Calculated properties

| Compound | Symmetry | Method | ΔHf [eV/atom] |
|---|---|---|---|
| Sr2CdSeO6 | Fm-3m | DFT-PBEsol | -1.78 |
| Zn8Co | P-62m | PET-OMat-S (machine-learned potential) | 0.01 |